PbSrO2 (Pmmn)
functional: r2SCAN
volume per atom: 21.6 Å^3/atom